Crystal, Symmetry, Case, Method, Remark, Isotropic component of the aluminum-27 hyperfine interaction [MHz], Axial part b of the aluminum-27 hyperfine interaction (A∥ = A_iso + 2b) [MHz]
AlN, -, "Ge-Si pair (Ge(Al)–Si(Al)), charge -1, spin 1/2, about Cs symmetry, nucleus: Al with 4 N at 1.87 to 1.90 Å, 5.12 Å from the atom with the most spin, mean of 2 alike", DD-PBE0 on HSE06 geometries, this charge is never the stable one; the isotropic part lacks core polarization, 17.8, 1.10
α-Al2O3, R-3c, "Ca on Al's site next to Zr on Al's site, charge +1, spin 1/2, about C1 symmetry, nucleus: Al with 6 O at 1.85 to 1.98 Å, 1.87 Å from the atom with the most spin", r2SCAN on HSE06 geometries, the isotropic part lacks core polarization, -11.2, 0.65